First-principles data

Task: estimate the GGA-PBE result for Va_Se^× (site 4 of 6) in a sheet of BiSb3Se6 (simulation box of 20 atoms).
Answer: work function 4.68 eV